DFT results

We ran HISS on a vacancy (V_C) in cubic diamond (C) (net spin 3 μB at charge -1 and 2 μB at charge -2) and found that its ΔQ in the one-dimensional configuration coordinate diagram (-1/-2) is 0.36 amu^½ Å and its maximum displacement of any atom between the q = -1 and q = -2 geometries is 0.03 Å.

When wurtzite-type GaN with strontium substituted on 4.17% and tin on 4.17% of the cation sites (stress-free, one quasi-random Ga44Sr2Sn2N48 cell) is calculated with r²SCAN+rVV10, the Q_Bader(Ga), mean is 1.66 e, the Q_Bader(Sr), mean is 1.44 e, the Q_Bader(Sn), mean is 2.04 e and the Q_Bader(N), mean is -1.66 e.

When an isolated Cd⁰–Ir⁰ atom pair (lowest electronic state found, head-on collision, by centre-of-mass energy) is calculated with scalar-relativistic r²SCAN (remark: not checked against measurements), the minimum approach distance at an energy of 300 eV is 0.986 Å, the minimum approach distance at an energy of 1000 eV is 0.744 Å and the minimum approach distance at an energy of 3000 eV is 0.548 Å.

When a free-standing 0.5 nm thick (100) film of NbP [I41md] (3 atomic layers, 300 K, current along [010]) is calculated with r2SCAN (remark: not checked against measurements; magnetic here, unlike the bulk, perhaps spuriously; functionals differ widely on its moments), the ballistic Landauer conductance per width is 3.07 G₀/nm, the ballistic Landauer conductance per cross-sectional area G/A is 0.473 ×10¹⁵ S/m², the specific ballistic conductance (G/A) divided by its bulk value is 7.84, the electrical conductivity normalized to the bulk value for the same constant relaxation time is 3.43 and the ratio of majority-spin to total ballistic conductance is 71 %.

We ran DD-r²SCAN on N on O's site in HfZrO4 [Pc] (an ordered alloy, in its lowest form at each charge) (remark: not checked against measurements) and found that its minimum principal component of the elastic dipole tensor, charge state +1, Fermi level at the valence band maximum (positive for expansion) is 1.1 eV, its intermediate principal value of the elastic dipole tensor (positive = expansive) for charge state +1, Fermi level at the VBM is 8.0 eV and its maximum principal elastic dipole, charge +1, EF − E_VBM = 0 (positive for expansion) is 11.3 eV.

We ran r²SCAN molecular dynamics on a recoiling N atom in Si3N4 (β-Si3N4 structure, off the threefold axes, bonded to 3 Si, 182-atom cell at 0 K, kicked along [-0.28 -0.4 0.68 1], 27° from pointing at a bonded neighbour, on a line that passes 0.5 Å from the N atom 2.8 Å ahead, one trajectory after a recoil of 27.1 eV) and found that its PKA kinetic energy at t = 26.26 fs is 5.53 eV, its PKA kinetic energy at t = 39.96 fs is 2.81 eV, its PKA kinetic energy at t = 58.09 fs is 1.31 eV, its PKA kinetic energy at t = 88.11 fs is 0.32 eV, its PKA kinetic energy at t = 130.17 fs is 0.32 eV and its PKA kinetic energy at t = 196.84 fs is 0.03 eV.

We ran rev-vdW-DF2 on a single boron solute atom on a substitutional site 1.2 Å below the (110) surface of copper (B relaxes off the site) (remark: this method missed its lab check on pure metals; a whole plane shifted sideways, so it may depend on the slab's size) and found that its ΔE_sub (B from BH3(g) − 3/2 H2(g), Cu to Cu(s)) is 0.30 eV.

We ran CCSD(T)//ωB97X-D3(BJ) on the gas-phase oxidative addition CuCl + CH4 → CuH(CH3)Cl (remark: the same calculation in ωB97M-V missed its lab check on transition metals' reaction enthalpies; a large T1 diagnostic; a species has a lower, rearranged form) and found that its reaction enthalpy ΔHr (298 K) is 269.8 kJ mol⁻¹.

We ran LDA on wurtzite-type AlN with zinc substituted on 16.7% and zirconium on 16.7% of the cation sites ((0001) film at +1% biaxial strain, one quasi-random Al32Zn8Zr8N48 cell) (remark: the same calculation in r2SCAN+rVV10 missed its lab check) and found that its square of the thickness-mode electromechanical coupling factor kt is 18.4 %.

When one Ne atom in H-free amorphous silicon oxycarbide with 9 at.% C (Si42C10O64 model) is calculated with r²SCAN on r²SCAN+rVV10 geometries (remark: not checked against measurements; the glass is a bond-switching model; in some cells the top is approximate, as no saddle converged), the activation energy for permeation, from the gas phase to the top of the easiest path through the glass (median of 5 cells) is 0.25 eV and the 5-cell median of the bottleneck energy on the easiest diffusion path through the glass, relative to the most stable site is 0.31 eV.

We ran scalar-relativistic PBE0 on an isolated Zn⁰–Hf⁰ atom pair (lowest electronic state found, head-on collision, by centre-of-mass energy) (remark: not checked against measurements; lacks spin-orbit coupling, which matters here) and found that its minimum approach distance at an energy of 1 eV is 2.168 Å, its minimum approach distance at an energy of 3 eV is 1.960 Å, its minimum approach distance at an energy of 10 eV is 1.659 Å, its minimum approach distance at an energy of 30 eV is 1.376 Å and its minimum approach distance at an energy of 100 eV is 1.097 Å.

When P on Hf's site in monoclinic HfO2 [P21/c] (charge -1, P relaxed off the site) is calculated with HSE06, the P–O distance (4th nearest O among the neighbors of P and of its original site) is 2.72 Å, the stretching constant k(P–O) for the 4th nearest O among atoms neighboring P or its starting site is -0.4 eV/Å², the P–O distance (5th nearest O among the neighbors of P and of its original site) is 2.77 Å, the stretching constant k(P–O) for the 5th nearest O among atoms neighboring P or its starting site is -0.3 eV/Å², the P–O distance (6th nearest O among the neighbors of P and of its original site) is 2.78 Å and the stretching constant k(P–O) for the 6th nearest O among atoms neighboring P or its starting site is -0.6 eV/Å².

When the reaction Rh(CH3CH(CH2)CH3)F2* → Rh(CH3CH(CH2)CH3)F* + F* on Al/Rh-terminated RhAl(110) is calculated with optB88-vdW//rev-vdW-DF2 (remark: this method puts whole depositions too far uphill), the surface reaction energy ΔE, each adsorbate in its own cell is -0.14 eV.

When O-site P (P_O) in InGaZnO4 [P2/m] (with its cations ordered, on the O site with 3 In + 1 Zn neighbours at a mean 2.12 Å, net spin 1 μB at charge +4 and 0 μB at charge +3) is calculated with HSE06 (remark: it has rearranged away from the named sites; one charge is never the lowest (negative U); an unsure charge correction; one vibration describes it poorly; from an extrapolated curve; such values missed their lab check), the S (q = +3, from the q = +4 geometry) is 42.

When Ge on B's site in cubic BAs [F-43m] (charge +1, atom: B with 4 As at 2.05 to 2.08 Å, 3.4 Å from the defect) is calculated with HSE06 ΔSCF on r²SCAN geometries (remark: such values missed their lab check, which had only other elements), the B 1s BE shift vs. pristine crystal is 0.45 eV.

When an O atom (bonded to 2 Al at 1.83 to 1.98 Å and 2 Hf at 2.12 to 2.25 Å; at the interface) in a stack of orthorhombic HfO2(100) on amorphous Al2O3 is calculated with HSE06 ΔSCF (remark: atoms' shifts narrowly missed their lab check; one small model of the interface), the O 1s core-level shift (CLS) from the average BE inside the orthorhombic HfO2 layer is 0.89 eV.

We ran ωB97M-V//ωB97X-D3(BJ) on gaseous In(NCO) (name: (isocyanato)indium) (remark: not checked against measurements) and found that its IE_v is 9.66 eV, its adiabatic ionization energy is 9.31 eV, its vertical electron affinity (VEA) is 0.48 eV, its adiabatic electron affinity EA_ad is 0.61 eV and its negative-ion vertical detachment energy is 0.70 eV.

When the Zr adatom on Al-terminated D023 Al3Zr(001) (ideal cut, lowest-energy termination) is calculated with r2SCAN (remark: not checked against measurements; its lowest form is Zr on Al's site plus Al adatom; uses lower magnetic states in which it wasn't relaxed; this ideal face wouldn't be stable in equilibrium), the effective formation energy E_f,eff at T = 300 °C, referenced to the stoichiometric bulk is 0.93 eV.

When the gas-phase ion-pair formation e⁻ + Rh(MeCp)2 → Rh(MeCp)⁺ + MeCp⁻ + e⁻ is calculated with ωB97M-V//ωB97X-D3(BJ) (remark: not checked against measurements), the Eth (thermochemical, 0 K) is 8.42 eV.

We ran harmonic transition-state theory on optB88-vdW//rev-vdW-DF2 on *SiH2Br → *SiHBr + *H on TaSi2(10-12) (Si-terminated) (remark: the same calculation in rev-vdW-DF2 missed its lab check on barriers; the surface itself rearranges; further bonds break past the saddle) and found that its log10 of the reverse rate constant in s⁻¹ at 300 °C, per site at unit coverages is 9.0.

When the gas-phase dissociation InH(NMe2)2 → In(NMe2)2 + H is calculated with PBE0-D3(BJ)//ωB97X-D3(BJ) (remark: not checked against measurements), the BDE at 0 K is 2.80 eV.

When the gas-phase protolysis Ir(acac)3 + HCl → Ir(acac)2Cl + Hacac (Hacac: acetylacetone (enol), acac: acetylacetonate) is calculated with ωB97X-D3(BJ), the distance between the Ir and O atoms of the reacting bond in the first reactant is 2.01 Å, the MBO(Ir–O) for the reacting bond in the first reactant is 1.12, the Hirshfeld charge q_Ir in reactant 1 is 0.36 e, the length of the reacting H–Cl bond in the second reactant is 1.28 Å and the MBO of the reacting H–Cl bond in reactant 2 is 0.99.

When double-layer α-In2Se3 with an AbBcA lower layer (4-fold side down) and a BaCcB upper layer (4-fold side up) (at +1% biaxial strain, sites lettered from the bottom, anions in capitals) is calculated with rev-vdW-DF2 (remark: not checked against measurements), the energy of the valence band top measured from the vacuum level above is -5.251 eV and the E_CBM w.r.t. the vacuum above the top surface is -4.853 eV.

We ran r²SCAN on r²SCAN+rVV10 geometries on a surface W atom (bonded to 10 W, and to N of the adsorbate; level with the adsorbate-free surface's top heavy atom; one of 4 alike) beside adsorbed atomic N on bare W(110) (coverage 0.88 per nm²) and found that its ground-state partial charge on W from Bader analysis is 0.40 e, its net Bader charge of the core-ionized tungsten atom, core-hole charge included is -0.17 e and its initial-state W 4f7/2 CLS range over like atoms (max − min) is 0.07 eV.